First-principles data

According to r2SCAN, Hf2CS MAX phase in P63/mmc has a theoretical density of 11.20 g/cc, a formation energy ΔE_cp relative to the most competing phases of -45 meV atom⁻¹, a cohesive energy E_c of 7.31 eV/atom and a Fermi-level density of states of 0.14 per eV per atom.
According to r2SCAN+rVV10, monoclinic La5B2O2N4 in C2/m, monoclinic has a net magnetic moment μ of 0.00 μ_B/atom.
According to r2SCAN, monoclinic RbPd2As2 in C2/m, monoclinic has an electron-phonon resistivity at 300 K along the direction of highest conductivity of 29.15 μΩ cm, a resistivity anisotropy ρ_max/ρ_min of 72.84, a phonon-limited resistivity at 77 K from the Ziman formula (r2SCAN) of 9.84 μΩ cm, a phonon-limited (1/ρ)(dρ/dT) at T = 300 K from r2SCAN of 0.35 % per K, an electron transport lifetime τ_tr at 300 K (Drude model, r2SCAN) of 9.2 fs and a r2SCAN plasma frequency of 3.21 eV.
According to the Wannier-Mott model (on r2SCAN's masses and permittivity), rhombohedral Li7Zn6BeN7 in R3, rhombohedral has a Wannier-Mott exciton radius of 23.7 angstrom and an E_b (Wannier-Mott) of 0.051 eV.
According to r2SCAN+rVV10, hexagonal Ca2Au2SiAs in P-6m2, hexagonal has a current spin polarization (I_maj − I_min)/(I_maj + I_min) of 0.0 %, an rms Fermi velocity of 6.48 10⁵ m/s, a smallest unscreened plasma frequency for any polarisation direction of 1.48 eV, a ρλ figure of merit of 22.3 10⁻¹⁶ Ω m², a product of bulk resistivity and mean free path along the most favourable axis of 16.7 10⁻¹⁶ Ω m² and a resistivity times electron mean free path along the axis where the product is largest of 67.0 10⁻¹⁶ Ω m².
At the a learned potential, on a structure that the potential relaxed and DFT didn't level, tetragonal Pd2TlH2 in I4/mmm, tetragonal shows a volume of the MLFF-optimized structure without DFT optimization of 11.37 Å3/atom, an energy of formation ΔE_f from a machine-learned interatomic potential at the geometry optimized with that potential rather than DFT of -0.068 eV/atom and a MLIP energy above competing phases (MLIP-relaxed structure, no DFT relaxation) of 164 meV atom⁻¹.
According to PBEsol, HfNi4P2 in P42/mnm (wavelength: 633, thickness: 10) has a lowest of the three principal plasma energies of 3.22 eV, a plasma frequency anisotropy ω_p,mid/ω_p,max along the principal axes of 0.89, a reflectivity at 633 nm of 47 %, a Q_LSP (−ε′/ε″) at 633 nm of 0.08, a L* value of 72 and an a* (redness/greenness) of 1.
At the r2SCAN+rVV10 with independent particles and HSE06's gap, at long wavelengths level, CuMgBO3 in P21/m shows a Δn(ω→0) in the IPA of 0.265 and a long-wavelength refractive index (IPA) of 2.01.
At the r2SCAN+rVV10 level, tetragonal Sc2Ti2Si2H in I4/mmm, tetragonal shows a formation energy from the elements of -0.75 eV/atom.
According to HSE06, orthorhombic NaRhF4 in Cmmm, orthorhombic has a theoretical min. direct gap of 3.51 eV.
According to r2SCAN, rhombohedral Li2Th(CN2)3 in R-3c, rhombohedral has a net magnetic moment μ of 0.00 μ_B/atom.
At the HSE06 level, Ge2SeBr2 in R-3m shows a theoretical E_g of 1.51 eV.